{"formula": "orthorhombic perovskite sodium tantalate", "sg": "No. 62", "case": "ion: H, by: interstitial, directions: 3", "xc": "a learned potential (on structures that it relaxed and DFT didn't)", "energy barrier for interstitial hydrogen migration in three dimensions from a machine-learned interatomic potential [eV]": 0.80}
{"formula": "orthorhombic V2O5 (vanadium pentoxide)", "sg": "No. 62", "case": "ion: H, by: interstitial, directions: 3", "xc": "a learned potential (on structures that it relaxed and DFT didn't)", "energy barrier for interstitial hydrogen migration in three dimensions from a machine-learned interatomic potential [eV]": 0.89}